DFT results

rev-vdW-DF2 run on isolated W adatom on a freestanding 2H-phase WS2 monolayer biaxially stretched by 2% (remark: the same atoms are lower as another defect; not checked against measurements) finished: binding energy of the free neutral atom to the sheet (positive if bound) = 3.01 eV